At the r2SCAN+D3(BJ) level, an AlPdSrBa(11$\bar{2}$0) slab (space group R3m) (11.0 Å thick film) shows a γ$_{surf}$ of 0.66 J m-2.